Calculated properties

[HSE06 on r2SCAN geometries] amorphous InGaZnO4 of low density (5.53 g/cm³), In atom (neighbours O at 2.02, 2.11, 2.12, 2.13 and 2.21 Å; nearest metal Ga at 3.01 Å; 2.69 Å from the defect) at interstitial H (charge 0; as H on metal; nearest metals In at 2.1 Å, In at 2.7 Å, In at 2.8 Å, Zn at 3.0 Å and In at 3.4 Å) (remark: a learned potential made the glass; this method's Ga and In couplings were 30 to 70% too small in two measured radicals; the isotropic part lacks core polarization; this form is never the stable one in HSE06): isotropic hyperfine interaction with the indium-115 nucleus = -98.0 MHz, smallest-magnitude eigenvalue of the In-115 hyperfine matrix = -95.0 MHz, principal ¹¹⁵In hyperfine coupling constant of intermediate magnitude = -95.0 MHz, principal hyperfine parameter A_ii of ¹¹⁵In (largest in magnitude) = -102 MHz